When CaFe2Ti2(PO4)6 [R3] is calculated with r2SCAN, the nearest neighbours (P–O) is 1.51 Å, the nearest neighbours (Fe–O) is 1.85 Å, the nearest neighbours (Ti–O) is 1.87 Å and the nearest neighbours (Ca–O) is 2.37 Å. When a (010) slab of BiCoO(AsO<sub>4</sub>) [P-1] (top layer half a plane of O, then Co) is calculated with r2SCAN+U, the filled surface states above valence top is 0.13 eV, the empty surface states below conduction bottom is 0.23 eV and the tensile surface stress averaged over directions is -0.5 N/m. We ran r2SCAN on a learned potential's paths on Zn vacancy diffusion in hexagonal zinc metatitanate (ion charge: 2, path: the easiest) and found that its migration barrier is 0.77 eV. When the (0001) surface of WMo2Se2S4 [P3m1] (ending in S over W, S and S, from the bulk band edges) is calculated with HSE06, the ionization energy is 5.61 eV.